Computed values

## aqueous conversion of [Al(C10H12N2O8)]⁻ (distorted octahedral, singlet, ligand bound by 2 amine N and 4 carboxyl O) to [Al(C10H12N2O8)(H2O)]⁻ (octahedral, singlet, ligand bound by 2 amine N and 3 carboxyl O), balanced by liquid water; ligand, in any protonation state: ethylenediaminetetraacetate
ωB97M-V/SMD//B3LYP-D4 with no outer waters results
remark: not checked against measurements
standard Gibbs energy change (ΔG°, 25 °C): 25.8 kJ/mol

## aqueous conversion of [RuOF4(H2O)] (octahedral, triplet) to [RuOF4(H2O)] (octahedral, singlet)
r2SCAN-D4/SMD//B3LYP-D4 with no outer waters results
remark: not checked against measurements
standard Gibbs energy change (ΔG°, 25 °C): 17.4 kJ/mol

## the aqueous conversion of [Mn(H2O)6]²⁺ (octahedral, sextet) to [Mn(H2O)7]²⁺ (capped trigonal prismatic, sextet), balanced by liquid water
PBE0-D3(BJ)/SMD//B3LYP-D4 with no outer waters results
remark: not checked against measurements
standard Gibbs energy change (ΔG°, 25 °C): 20.6 kJ/mol

## aqueous conversion of [WO2(C2H3O2)(OH)3]²⁻ (octahedral, singlet, ligand bound by 1 carboxyl O) to [WO3(C2H3O2)(OH)]²⁻ (trigonal bipyramidal, singlet, ligand bound by 1 carboxyl O), balanced by liquid water; ligand, in any protonation state: acetate
ωB97M-V/SMD//B3LYP-D4 with 12 explicit outer waters and a learned potential's vibrations results
remark: not checked against measurements; unsure by about 10 kJ/mol
standard Gibbs energy change (ΔG°, 25 °C): 6.0 kJ/mol

## aqueous conversion of [Zn(C4H2O4)(H2O)5] (octahedral, singlet, ligand bound by 1 carboxyl O) to [Zn(C4H2O4)(H2O)3] (trigonal bipyramidal, singlet, ligand bound by 2 carboxyl O), balanced by liquid water; ligand, in any protonation state: maleate
PBE0-D3(BJ)/SMD//B3LYP-D4 with no outer waters results
remark: not checked against measurements
standard Gibbs energy change (ΔG°, 25 °C): -4.0 kJ/mol

## aqueous conversion of [Cu(HO2)(OH)(H2O)3] (square pyramidal, doublet, ligand bound by 1 O, protonated at O) to [Cu(HO2)(OH)(H2O)2] (square planar, doublet, ligand bound by 1 O, protonated at O), balanced by liquid water; ligand, in any protonation state: peroxide
ωB97M-V/SMD//B3LYP-D4 with 12 explicit outer waters and a learned potential's vibrations results
remark: not checked against measurements; unsure by about 10 kJ/mol
standard Gibbs energy change (ΔG°, 25 °C): 33.0 kJ/mol

## aqueous conversion of [NbO(C2H3O2)(OH)3(H2O)]⁻ (distorted octahedral, singlet, ligand bound by 1 carboxyl O) to [NbO(C2H3O2)(OH)3]⁻ (octahedral, singlet, ligand bound by 2 carboxyl O), balanced by liquid water; ligand, in any protonation state: acetate
r2SCAN-D4/SMD//B3LYP-D4 with no outer waters results
remark: not checked against measurements
standard Gibbs energy change (ΔG°, 25 °C): -1.0 kJ/mol

## aqueous conversion of [MoO2(H3SiO4)2(OH)]⁻ (trigonal bipyramidal, singlet, ligand bound by 2 O, protonated at O ×6) to [MoO2(H2SiO4)(H3SiO4)(H2O)]⁻ (octahedral, singlet, ligand bound by 3 O, protonated at O ×5), balanced by liquid water; ligand, in any protonation state: silicate
LC-ωPBE-D3(BJ)/SMD//B3LYP-D4 with no outer waters results
remark: not checked against measurements
standard Gibbs energy change (ΔG°, 25 °C): 1.0 kJ/mol

## aqueous conversion of [Zn(HO2)(OH)(H2O)3] (distorted trigonal bipyramidal, singlet, ligand bound by 1 O, protonated at O) to [Zn(HO2)(OH)(H2O)2] (tetrahedral, singlet, ligand bound by 1 O, protonated at O), balanced by liquid water; ligand, in any protonation state: peroxide
r2SCAN-D4/SMD//B3LYP-D4 with no outer waters results
remark: not checked against measurements
standard Gibbs energy change (ΔG°, 25 °C): -1.5 kJ/mol

## aqueous conversion of [Hf(NCS)(OH)3(H2O)2] (distorted octahedral, singlet, ligand bound by 1 N) to [Hf(NCS)(OH)3(H2O)3] (pentagonal bipyramidal, singlet, ligand bound by 1 N), balanced by liquid water; ligand, in any protonation state: thiocyanate
LC-ωPBE-D3(BJ)/SMD//B3LYP-D4 with no outer waters results
remark: not checked against measurements
standard Gibbs energy change (ΔG°, 25 °C): 34.4 kJ/mol

## the aqueous conversion of [TaF3(OH)2(H2O)] (octahedral, singlet) to [TaOF3(H2O)2] (octahedral, singlet), balanced by liquid water
LC-ωPBE-D3(BJ)/SMD//B3LYP-D4 with no outer waters results
remark: not checked against measurements
standard Gibbs energy change (ΔG°, 25 °C): 6.6 kJ/mol

## aqueous conversion of [Zn(HO2)(H2O)5]⁺ (octahedral, singlet, ligand bound by 1 O, protonated at O) to [Zn(HO2)(H2O)4]⁺ (trigonal bipyramidal, singlet, ligand bound by 1 O, protonated at O), balanced by liquid water; ligand, in any protonation state: peroxide
PBE0-D3(BJ)/SMD//B3LYP-D4 with no outer waters results
remark: not checked against measurements
standard Gibbs energy change (ΔG°, 25 °C): -3.1 kJ/mol

## the aqueous conversion of [Cu(NCS)(H2O)3] (distorted tetrahedral, singlet, ligand bound by 1 N) to [Cu(NCS)(H2O)2] (T-shaped, singlet, ligand bound by 1 N), balanced by liquid water; ligand, in any protonation state: thiocyanate
LC-ωPBE-D3(BJ)/SMD//B3LYP-D4 with no outer waters results
remark: not checked against measurements
standard Gibbs energy change (ΔG°, 25 °C): -13.2 kJ/mol

## the aqueous conversion of [Ti(H3SiO4)(OH)5]²⁻ (octahedral, singlet, ligand bound by 1 O, protonated at O ×3) to [TiO(H2SiO4)(OH)2]²⁻ (tetrahedral, singlet, ligand bound by 1 O, protonated at O ×2), balanced by liquid water; ligand, in any protonation state: silicate
ωB97M-V/SMD//B3LYP-D4 with no outer waters results
remark: not checked against measurements
standard Gibbs energy change (ΔG°, 25 °C): -9.0 kJ/mol

## aqueous conversion of [Ru(C2H6NO)(H2O)4]²⁺ (octahedral, doublet, ligand bound by 1 alcohol O and 1 amine N) to [Ru(C2H7NO)(OH)(H2O)4]²⁺ (octahedral, doublet, ligand bound by 1 amine N, protonated at alcohol O), balanced by liquid water; ligand, in any protonation state: ethanolamine
ωB97M-V/SMD//B3LYP-D4 with no outer waters results
remark: not checked against measurements
standard Gibbs energy change (ΔG°, 25 °C): 23.5 kJ/mol

## aqueous conversion of [MoO2(C9H6NO)(OH)(H2O)] (distorted octahedral, singlet, ligand bound by 1 phenolic O and 1 ring N) to [MoO3(C9H7NO)] (tetrahedral, singlet, ligand bound by 1 phenolic O, protonated at ring N), balanced by liquid water; ligand, in any protonation state: 8-hydroxyquinolinate
r2SCAN-D4/SMD//B3LYP-D4 with no outer waters results
remark: not checked against measurements
standard Gibbs energy change (ΔG°, 25 °C): 19.2 kJ/mol

## aqueous conversion of [Mn(C6H5N3)(H2O)5]²⁺ (octahedral, sextet, ligand bound by 1 ring N, protonated at ring N) to [Mn(C6H5N3)(H2O)6]²⁺ (pentagonal bipyramidal, sextet, ligand bound by 1 ring N, protonated at ring N), balanced by liquid water; ligand, in any protonation state: benzotriazole
PBE0-D3(BJ)/SMD//B3LYP-D4 with no outer waters results
remark: not checked against measurements
standard Gibbs energy change (ΔG°, 25 °C): 27.9 kJ/mol

## aqueous conversion of [SnF(OH)(H2O)2] (seesaw, singlet) to [SnF(OH)(H2O)] (trigonal pyramidal, singlet), balanced by liquid water
LC-ωPBE-D3(BJ)/SMD//B3LYP-D4 with no outer waters results
remark: not checked against measurements
standard Gibbs energy change (ΔG°, 25 °C): -9.7 kJ/mol

## aqueous conversion of [FeCl2(H2O)4] (octahedral, quintet) to [FeCl2(H2O)2] (tetrahedral, quintet), balanced by liquid water
ωB97M-V/SMD//B3LYP-D4 with no outer waters results
remark: not checked against measurements
standard Gibbs energy change (ΔG°, 25 °C): -4.5 kJ/mol

## the aqueous conversion of [Ge(C3H4O3)(OH)2(H2O)] (trigonal bipyramidal, singlet, ligand bound by 1 alcohol O and 1 carboxyl O) to [Ge(C3H4O3)(OH)2] (tetrahedral, singlet, ligand bound by 1 alcohol O and 1 carboxyl O), balanced by liquid water; ligand, in any protonation state: L-lactate
ωB97M-V/SMD//B3LYP-D4 with no outer waters results
remark: not checked against measurements
standard Gibbs energy change (ΔG°, 25 °C): 10.4 kJ/mol

## aqueous conversion of [Cu(C6H4NO2)(H2O)4]⁺ (octahedral, doublet, ligand bound by 1 carboxyl O and 1 ring N) to [Cu(C6H4NO2)(H2O)3]⁺ (square pyramidal, doublet, ligand bound by 1 carboxyl O and 1 ring N), balanced by liquid water; ligand, in any protonation state: picolinate
PBE0-D3(BJ)/SMD//B3LYP-D4 with no outer waters results
remark: not checked against measurements
standard Gibbs energy change (ΔG°, 25 °C): -5.2 kJ/mol

## aqueous conversion of [Ti(C6H6NO6)(OH)(H2O)] (distorted octahedral, singlet, ligand bound by 1 amine N and 3 carboxyl O) to [Ti(C6H6NO6)(OH)(H2O)2] (pentagonal bipyramidal, singlet, ligand bound by 1 amine N and 3 carboxyl O), balanced by liquid water; ligand, in any protonation state: nitrilotriacetate
r2SCAN-D4/SMD//B3LYP-D4 with no outer waters results
remark: not checked against measurements
standard Gibbs energy change (ΔG°, 25 °C): 14.0 kJ/mol

## aqueous conversion of [WO2(C2H3O2)(OH)2(H2O)]⁻ (distorted octahedral, singlet, ligand bound by 1 carboxyl O) to [WO2(C2H3O2)(OH)2]⁻ (octahedral, singlet, ligand bound by 2 carboxyl O), balanced by liquid water; ligand, in any protonation state: acetate
r2SCAN-D4/SMD//B3LYP-D4 with no outer waters results
remark: not checked against measurements
standard Gibbs energy change (ΔG°, 25 °C): -1.9 kJ/mol

## aqueous conversion of [BiCl(OH)(H2O)4]⁺ (pentagonal pyramidal, singlet) to [BiCl(OH)(H2O)3]⁺ (square pyramidal, singlet), balanced by liquid water
LC-ωPBE-D3(BJ)/SMD//B3LYP-D4 with no outer waters results
remark: not checked against measurements
standard Gibbs energy change (ΔG°, 25 °C): -12.1 kJ/mol

## aqueous conversion of [Ta(C2H4O2)(OH)3(H2O)] (distorted octahedral, singlet, ligand bound by 2 alcohol O) to [Ta(C2H5O2)(OH)4(H2O)] (octahedral, singlet, ligand bound by 1 alcohol O, protonated at alcohol O), balanced by liquid water; ligand, in any protonation state: ethylene glycol
LC-ωPBE-D3(BJ)/SMD//B3LYP-D4 with no outer waters results
remark: not checked against measurements
standard Gibbs energy change (ΔG°, 25 °C): 17.4 kJ/mol

## aqueous conversion of [FeF4(H2O)2]⁻ (octahedral, sextet) to [FeF4(H2O)]⁻ (trigonal bipyramidal, sextet), balanced by liquid water
LC-ωPBE-D3(BJ)/SMD//B3LYP-D4 with no outer waters results
remark: not checked against measurements
standard Gibbs energy change (ΔG°, 25 °C): -5.8 kJ/mol

## aqueous conversion of [AgI(H2O)] (linear, singlet) to [AgI(H2O)2] (T-shaped, singlet), balanced by liquid water
PBE0-D3(BJ)/SMD//B3LYP-D4 with no outer waters results
remark: not checked against measurements
standard Gibbs energy change (ΔG°, 25 °C): 4.2 kJ/mol

## the aqueous conversion of [NbO(C2H3O2)(OH)2(H2O)] (distorted octahedral, singlet, ligand bound by 2 carboxyl O) to [NbO(C2H3O2)(OH)2] (square pyramidal, singlet, ligand bound by 2 carboxyl O), balanced by liquid water; ligand, in any protonation state: acetate
LC-ωPBE-D3(BJ)/SMD//B3LYP-D4 with no outer waters results
remark: not checked against measurements
standard Gibbs energy change (ΔG°, 25 °C): 8.1 kJ/mol

## aqueous conversion of [Zn(SO3)(H2O)5] (octahedral, singlet, ligand bound by 1 O) to [Zn(SO3)(H2O)4] (octahedral, singlet, ligand bound by 2 O), balanced by liquid water; ligand, in any protonation state: sulfite
r2SCAN-D4/SMD//B3LYP-D4 with no outer waters results
remark: not checked against measurements
standard Gibbs energy change (ΔG°, 25 °C): 4.6 kJ/mol

## aqueous conversion of [RuO2F3(H2O)]⁻ (distorted octahedral, triplet) to [RuO2F3]⁻ (trigonal bipyramidal, singlet), balanced by liquid water
r2SCAN-D4/SMD//B3LYP-D4 with no outer waters results
remark: not checked against measurements
standard Gibbs energy change (ΔG°, 25 °C): 23.3 kJ/mol

## aqueous conversion of [Cd(C3H2O4)(H2O)6] (distorted capped trigonal prismatic, singlet, ligand bound by 1 carboxyl O) to [Cd(C3H2O4)(H2O)3] (trigonal bipyramidal, singlet, ligand bound by 2 carboxyl O), balanced by liquid water; ligand, in any protonation state: malonate
r2SCAN-D4/SMD//B3LYP-D4 with no outer waters results
remark: not checked against measurements
standard Gibbs energy change (ΔG°, 25 °C): -3.7 kJ/mol

## aqueous conversion of [Ag(NO3)(H2O)3] (distorted tetrahedral, singlet, ligand bound by 1 O) to [Ag(NO3)(H2O)] (linear, singlet, ligand bound by 1 O), balanced by liquid water; ligand, in any protonation state: nitrate
ωB97M-V/SMD//B3LYP-D4 with no outer waters results
remark: not checked against measurements
standard Gibbs energy change (ΔG°, 25 °C): -6.1 kJ/mol